DFT results

We ran DFT-PBE on Mo at the Ti position in Ti2ZrN3 (I4/mmm) (1 in 10) and found that its DOS within ~0.4 eV of E_F is 0.408 states/eV per atom.

When the (101) surface of Fe2B (I4/mcm) (4.7 Å film) is calculated with DFT (LDA), the E_surf is 3.52 J/m2.

We ran PET-OMAD-S (machine-learned potential) on a delafossite RhCuO2(10-10) slab (R-3m) (4.4 Å film) and found that its E_surf is 1.10 J/m2.

We ran SCAN on a neutral O vacancy (site 4 of 4) in ZrHf3O8 (Pmmm) (24-atom cell) and found that its theoretical largest E_g near the Fermi energy is 2.533 eV and its theoretical E_LUMO − E_HOMO is 1.136 eV.

We ran DFT-PBE on ordered W0.5Mo0.5N (P63/mmc) and found that its formation energy per atom is -0.27 eV atom⁻¹.

When ZrN (P63/mmc) is calculated with DFT-PBEsol (remark: doubtful), the average band velocity magnitude at E_F is 4.612 10⁵ m/s.

We ran DFT-PBEsol on a WSiC2(11-20) slab (R3m) (7.7 Å film) and found that its work function is 4.70 eV.

We ran WC on Cd at the In position in ordered In0.5Ga0.5AlO3 (R3) (1 in 4) and found that its theoretical largest E_g near the Fermi energy is 2.706 eV and its theoretical E_LUMO − E_HOMO is 0.000 eV.